DFT results

Cd3Zn3STe5 [Cm], -1% biaxial strain in the (001) plane
functional: GGA-PBEsol
orientationally averaged effective hole mass (harmonic average): 0.184 m0
strain-induced change in total energy: 1.870 meV atom⁻¹
average of the two in-plane principal stresses (tension taken as positive): -0.916 GPa

KCrS2 [R-3m], -3.6% biaxial strain in the (0001) plane
functional: LDA
net magnetic moment μ: 0.75 μ_B/atom

K3GaSe3 [P21/c], -4.5% biaxial strain in the (010) plane
functional: MACE-MPA-0+D3(BJ) (machine-learned potential)
cell volume per atom: 29.2 Å^3/atom

MgHfO3 [P4mm], on the lattice of MgTiO3
functional: r²SCAN
⟨dNN⟩: 1.967 Å
average Hf-site bond length (5 nearest neighbors): 1.965 Å

Co3 Ni3 Sb2 [P4mm]
functional: PET-OMat-S (machine-learned potential)
ΔEf: -0.04 eV/atom

Mo1 S1 Se1 [P-6m2], P-6m2 chemical order, 5% hetero-pairs
functional: PBE+D3(BJ)
ρ_calc: 6.202 g/cm^3
⟨dNN⟩: 2.454 Å
a-axis lattice constant: 3.211 Å
unit-cell edge length c: 24.82 Å

Au1 Cu6 [R-3m], uniaxially strained by -1.5% along [0001]
functional: GGA-PBEsol
average DOS within approximately ±0.2 eV of the Fermi level: 0.303 states/eV per atom
strain-induced change in total energy: 1.621 meV atom⁻¹

HgZrNSb [P3m1]
functional: GGA-PBE
ΔEf: 0.18 eV/atom